PBEsol on r2SCAN+rVV10 geometries run on a free-standing (001) film of 6 cation layers cut from monoclinic (P21/c) Hf0.5Zr0.5O2, Hf and Zr in alternate planes, 2×1 cell, bare, doped with 2 In for Hf and 1 O vacancy per 53 Å² cell, dopants in the middle layers (remark: not checked against measurements) finished: solution energy (taking up bixbyite In2O3 and giving off monoclinic HfO2) = 0.846 eV per In
r2SCAN+rVV10 run on a free-standing (100) film of 6 cation layers cut from polar orthorhombic (Pca21) HfO2, polar axis c, 1×2 cell, bare, doped with 2 In for Hf and 1 O vacancy per 51 Å² cell, dopants in the outermost cation layer (remark: not checked against measurements; the doped film is only metastable) finished: solution energy (taking up bixbyite In2O3 and giving off monoclinic HfO2) = 0.173 eV per In, change on doping in the vacuum-level step (face near the dopants minus far face) = -0.15 eV